Simulation summary

Task: estimate the r²SCAN result for monoclinic intermetallic VPd3Au2 (#12).
Answer: D(E_F) 0.56 per eV per atom

Task: estimate the r²SCAN+rVV10 result for orthorhombic silver platinum selenide AgPtSe4 (#74).
Answer: D(E_F) 0.32 per eV per atom

Q: What does r²SCAN give for W3Ge (Pm-3n)?
A: The D(E_F) is 0.41 per eV per atom.

Q: What does r²SCAN give for HfZr9Al2 (P4/mmm)?
A: The D(E_F) is 0.95 per eV per atom.